Simulation summary

Task: estimate the HSE06 hybrid DFT result for the silicon vacancy in zincblende SiGe in #216 (atomically ordered alloy, global-minimum geometry for each charge state q) (remark: the spin is unsure; not checked against measurements).
Answer: relaxation volume in charge state -1 with the Fermi level at the valence band maximum -12.0 Å³, relaxation volume (charge state -1, electron reservoir at the CBM) -9.2 Å³, dΔE_f/dε for (001) in-plane biaxial strain (positive in tension), q = -1, ε$_F$ = 0 at the VBM 82 meV/%, strain derivative of the defect formation energy for uniaxial stress along [110] (tensile strain positive), charge state -1, E$_F$ at the VBM, minimum over defect orientations 33 meV/% and maximum strain derivative of the defect formation energy over orientations, uniaxial tension along [110], charge state -1, Fermi level at the VBM 46 meV/%

Task: estimate the RPBE result for a germanium-on-aluminum substitution in B2 RuAl in #221 (remark: not checked against measurements).
Answer: trace of the relaxation volume tensor 0.2 Å³, strain derivative of the formation energy under tensile biaxial strain in the (001) plane -2 meV/% and strain derivative of the defect formation energy under uniaxial tension along [100] -1 meV/%

Q: What does r2SCAN meta-GGA give for a hydrogen interstitial complexed with a carbon-on-oxygen substitution in α-Al$_2$O$_3$ in #167 (most stable geometry for each charge state) (remark: not checked against measurements)?
A: The relaxation volume in charge state +1 with the Fermi level at the valence band maximum is 7.4 Å³, the relaxation volume (charge state +1, electron reservoir at the CBM) is 15.4 Å³, the dΔE_f/dε for (001) in-plane biaxial strain (positive in tension), q = +1, ε$_F$ = 0 at the VBM is -126 meV/%, the strain derivative of the defect formation energy for uniaxial stress along [100] (tensile strain positive), charge state +1, E$_F$ at the VBM, minimum over defect orientations is -66 meV/% and the maximum strain derivative of the defect formation energy over orientations, uniaxial tension along [100], charge state +1, Fermi level at the VBM is -25 meV/%.

Task: estimate the r2SCAN meta-GGA result for a tungsten-on-gallium substitution in GaN (most stable geometry for each charge state) (remark: not checked against measurements).
Answer: relaxation volume in charge state +2 with the Fermi level at the valence band maximum 6.5 Å³, relaxation volume (charge state +2, electron reservoir at the CBM) 18.0 Å³, dΔE_f/dε for (001) in-plane biaxial strain (positive in tension), q = +2, ε$_F$ = 0 at the VBM -209 meV/%, strain derivative of the defect formation energy for uniaxial stress along [100] (tensile strain positive), charge state +2, E$_F$ at the VBM, minimum over defect orientations -85 meV/% and maximum strain derivative of the defect formation energy over orientations, uniaxial tension along [100], charge state +2, Fermi level at the VBM -64 meV/%

Q: What does HSE06 hybrid DFT give for interstitial oxygen complexed with a titanium-on-hafnium substitution in m-HfO$_2$ (most stable geometry for each charge state) (remark: not checked against measurements)?
A: The relaxation volume in charge state -2 with the Fermi level at the valence band maximum is -4.0 Å³, the relaxation volume (charge state -2, electron reservoir at the CBM) is -4.1 Å³, the dΔE_f/dε for (001) in-plane biaxial strain (positive in tension), q = -2, ε$_F$ = 0 at the VBM is 77 meV/% and the strain sensitivity of the charged-state formation energy at the VBM, q = -2, uniaxial tensile stress along [100], signed per unit tensile strain is 37 meV/%.

Task: estimate the HSE06 hybrid DFT result for the carbon vacancy complexed with a nitrogen-on-carbon substitution in 4H-SiC in #186 (most stable geometry for each charge state) (remark: not checked against measurements).
Answer: relaxation volume in charge state -1 with the Fermi level at the valence band maximum -1.8 Å³, relaxation volume (charge state -1, electron reservoir at the CBM) -2.2 Å³, dΔE_f/dε for (001) in-plane biaxial strain (positive in tension), q = -1, ε$_F$ = 0 at the VBM 271 meV/%, strain derivative of the defect formation energy for uniaxial stress along [100] (tensile strain positive), charge state -1, E$_F$ at the VBM, minimum over defect orientations -59 meV/% and maximum strain derivative of the defect formation energy over orientations, uniaxial tension along [100], charge state -1, Fermi level at the VBM 190 meV/%

Q: What does GGA-PBEsol give for a platinum-on-cobalt substitution in FeSi-type CoSi (remark: a doubtful electronic state; not checked against measurements)?
A: The trace of the relaxation volume tensor is 7.0 Å³, the strain derivative of the formation energy under tensile biaxial strain in the (001) plane is -129 meV/% and the strain derivative of the defect formation energy under uniaxial tension along [100] is -46 meV/%.

Q: What does r2SCAN meta-GGA give for a vacancy of O next to a vacancy of O in rutile GeO2 in P42/mnm (in its lowest form at each charge) (remark: not checked against measurements)?
A: The relaxation volume in charge state +1 with the Fermi level at the valence band maximum is 5.6 Å³ and the relaxation volume (charge state +1, electron reservoir at the CBM) is 13.8 Å³.